Compound  Symmetry  Case  experiment  Method  Result
Ge2InSb3Te4Se4  Cm, No. 8  -  -  PBEsol  density ρ 6.124 g/cm3; mean NN distance 2.735 angstrom; cell length a 12.76 angstrom; b-axis lattice constant 5.732 angstrom; cell length c 12.01 angstrom; β (conventional cell) 116.3 deg
beta-quartz germania  -  -  GeO2 (rutile structure, P42/mnm): density = 6.279 g/cm³ (298 K)  PBEsol  density ρ 3.521 g/cm3; mean NN distance 1.738 angstrom; cell length a 5.382 angstrom; cell length c 5.901 angstrom; average of the 4 shortest interatomic distances from the Ge site 1.738 angstrom
Zn3O4  Fd-3m  -  -  PBEsol  density ρ 5.816 g/cm3; mean NN distance 1.968 angstrom; cell length a 8.407 angstrom; avg. 1NN shell distance (Zn site) 2.011 angstrom
NdCoAl4  Pmma, No. 51  -  -  PBEsol  density ρ 5.039 g/cm3; mean NN distance 2.520 angstrom; cell length a 7.557 angstrom; b-axis lattice constant 3.996 angstrom; cell length c 6.790 angstrom; average of the 13 shortest interatomic distances from the Nd site 3.159 angstrom
ZrMoC  P31m, No. 157  -  -  PBEsol  density ρ 7.853 g/cm3; mean NN distance 2.164 angstrom; cell length a 5.406 angstrom; cell length c 4.994 angstrom
zinc phosphide  Ia-3, No. 206  (001) biaxial strain, ε = +1%  unstrained Zn3P2 (tetragonal D5_9 type, P42/nmc): density = 4.55 g/cm³  PBE  density ρ 4.508 g/cm3; mean NN distance 2.385 angstrom; minimum distance from Zn to its nearest neighbors 2.370 angstrom; longest Zn–neighbour distance in the first coordination sphere 2.732 angstrom; (001) out-of-plane strain -0.968 %
sodium niobium oxide  R3m, No. 160  -  NaNbO3 (orthorhombic, Pbcm): density = 4.55 g/cm³  PBE  density ρ 4.264 g/cm3; mean NN distance 2.026 angstrom; cell length a 5.632 angstrom; cell length c 6.969 angstrom; average of the 12 shortest interatomic distances from the Na site 2.839 angstrom
AgHg  Pm-3m  -  -  PBEsol  density ρ 13.59 g/cm3; mean NN distance 2.904 angstrom; cell length a 3.353 angstrom; average of the 8 shortest interatomic distances from the Hg site 2.904 angstrom
Li2TaVO6  R3, No. 146  -  -  PBE  density ρ 5.504 g/cm3; mean NN distance 1.860 angstrom; cell length a 5.104 angstrom; cell length c 13.71 angstrom; average of the 6 shortest interatomic distances from the V site 1.929 angstrom
Cd5HgSe6  P-3m1, No. 164  -  -  PBEsol  density ρ 7.603 g/cm3; mean NN distance 2.819 angstrom; cell length a 3.988 angstrom; cell length c 19.60 angstrom; average of the 6 shortest interatomic distances from the Se site 2.823 angstrom
InGa2As3  P3m1, No. 156  -  -  PBEsol  density ρ 5.406 g/cm3; mean NN distance 2.484 angstrom; cell length a 4.091 angstrom; cell length c 20.31 angstrom; average of the 4 shortest interatomic distances from the As site 2.518 angstrom
W3Mo3Co7  R3m, No. 160  -  -  LDA  density ρ 13.29 g/cm3; mean NN distance 2.428 angstrom; cell length a 4.656 angstrom; cell length c 25.00 angstrom; avg. 1NN shell distance (W site) 2.746 angstrom
AlLuO3  P2_1/m, No. 11  -  AlLuO3 (Pnma): density = 8.4 g/cm³ (298 K, Ce-activated)  PBEsol  density ρ 7.533 g/cm3; mean NN distance 1.970 angstrom; cell length a 5.781 angstrom; b-axis lattice constant 3.090 angstrom; cell length c 6.172 angstrom; β (conventional cell) 91.95 deg
NiZnInAs  P3m1  -  -  PBE  density ρ 7.184 g/cm3; mean NN distance 2.493 angstrom; cell length a 4.056 angstrom; cell length c 5.092 angstrom; average of the 9 shortest interatomic distances from the As site 2.804 angstrom
HgMn5Se2Te4  P3m1, No. 156  -  -  PBEsol  density ρ 5.427 g/cm3; mean NN distance 2.614 angstrom; cell length a 4.357 angstrom; cell length c 21.29 angstrom; average of the 4 shortest interatomic distances from the Mn site 2.659 angstrom
TiSi2C2Sn  P3m1  -  -  PBEsol  density ρ 4.669 g/cm3; mean NN distance 2.026 angstrom; cell length a 3.158 angstrom; cell length c 10.16 angstrom; average of the 3 shortest interatomic distances from the Ti site 2.628 angstrom